r2SCAN meta-GGA predicts that InTaO3 (C2/m) has a mean electron effective mass of 0.60 electron masses.

r2SCAN meta-GGA gives FrRbK2Br4 (P2/m) a mean electron effective mass of 0.38 electron masses.

HSE06+D3(BJ) predicts that β-tellurium monoiodide (C2/m) has a mean electron effective mass of 0.32 electron masses.

TASK gives Ba2CaGa2P4 (C2/m) a mean electron effective mass of 0.34 electron masses.

MGGAC gives a sheet of CdAt2 (R-3m) (1 layer) a mean electron effective mass of 0.43 electron masses.

DFT (PBEsol) gives Mg2Zn8Se2TeS7 (Pm) a mean electron effective mass of 0.15 electron masses.

r2SCAN+D3(BJ) gives a two-dimensional crystal of AgCrO3F (C2/m) (2 layers thick) a mean electron effective mass of 2.74 electron masses.

DFT (PBEsol) gives In2Al3GaP4As2 (C2) (remark: doubtful) a mean electron effective mass of 0.18 electron masses.

r2SCAN+rVV10 gives V2CdCl6 (C2/m) (remark: not the ground state) a mean electron effective mass of 0.58 electron masses.

DFT (PBEsol) gives Al3GaBP5 (Cm) a mean electron effective mass of 0.34 electron masses.

DFT (PBEsol) predicts that Rb5K3Th2Se8 (P1) has a mean electron effective mass of 0.43 electron masses.

r2SCAN+rVV10 gives TlAu3O6 (C2/m) a mean electron effective mass of 1.54 electron masses.

SCAN predicts that SrSnTeO6 (P312) has a mean electron effective mass of 0.42 electron masses.

r2SCAN+D3(BJ) gives TiSn4S5Se5 (Cm) a mean electron effective mass of 1.75 electron masses.

rVV10 gives a two-dimensional crystal of Hf3ZrS2Se6 (Pm) (2 layers thick) a mean electron effective mass of 0.39 electron masses.

BEEF-vdW predicts that cesium lead iodide dibromide (Cmc2_1) has a mean electron effective mass of 0.55 electron masses.